First-principles data

TaN (space group P-62m), In migration by the vacancy mechanism, on Ta's site, paired with a vacancy of Ta by PBEsol on r2SCAN geometries (remark: not checked against measurements; activation energies built on it missed their lab check) → barrier to migration parallel to the (001) plane 4.58 eV, upper limit on the migration energy for diffusion in all three dimensions 6.10 eV, highest transition-state energy among the impurity hops, referenced to the ground-state impurity–vacancy complex 0.80 eV
pristine molybdenum (110) substrate, C atom (bonded to H and 2 C, and to Mo of the surface; C-C 1.46 to 1.47 Å, C-surface Mo 2.45 Å) of intact adsorbed (benzene)(1,3-cyclohexadiene)ruthenium, coverage 0.89 per nm² by r2SCAN on r2SCAN+rVV10 geometries (remark: partly dissociated, with a bond stretched by over 18%) → Bader effective charge of carbon in the ground state -0.27 e, Bader charge of C with the core hole (hole charge included) -1.22 e, extra electrons in the adsorbate's Bader volumes with the core hole relative to the ground state (overestimate of charge transfer) 0.87
V2N (vanadium nitride) (space group P-31m, trigonal), Ta_i by RPBE on r2SCAN geometries (remark: not checked against measurements; it pushes an atom of V off its site) → solution energy of Ta relative to bulk Ta 5.54 eV
Si(100)-(2×1), with one H on each dimer atom, reaction Si-H* + Sn(iPr)(NMe2)3 → Si-Sn(iPr)(NMe2)2* + HNMe2 (ligand exchange on a hydrogen-ended surface), 1.18 nm² cell by transition-state theory on HSE06-D3(BJ)//r2SCAN+rVV10 (remark: not checked against measurements) → log10(k/s⁻¹) from the adsorbed state at 100 °C 7.9, log10(k/s⁻¹) from the adsorbed state at 200 °C 8.9, log10(k/s⁻¹) from the adsorbed state at 300 °C 9.6, log10(k/s⁻¹) from the adsorbed state at 400 °C 10.0